Simulation summary

According to LAK on r2SCAN geometries, an O atom (bonded to 1 In, 1 Ga and 1 Zn; 3.56 Å from the defect) at interstitial H (charge -1; as a hydroxyl; nearest metals Ga at 2.6 Å, Ga at 2.6 Å, Zn at 3.1 Å, Zn at 3.1 Å and Zn at 3.2 Å) in InGaZnO₄ (amorphous, quench rate = 3 K/ps) (remark: such values missed their lab check; a learned potential made the glass; metals trap two of the electrons, and in HSE06 such forms are almost never as stable as charge +1; includes a lasting rearrangement of the glass) has a quadrupole coupling C_Q of ¹⁷O of -1.60 MHz.